A surface Mo atom (bonded to 10 Mo, and to S of the adsorbate; level with the adsorbate-free surface's top heavy atom) beside intact adsorbed SO2 on Mo(110) (clean surface) (coverage 0.89 per nm²) was studied in r2SCAN+rVV10 (remark: at best metastable, as a reacted form is lower), where its shortest Mo–Mo bond length equals 2.66 angstrom, its longest Mo–Mo bond equals 3.25 angstrom and its surface–adsorbate Mo–S bond length equals 2.41 angstrom.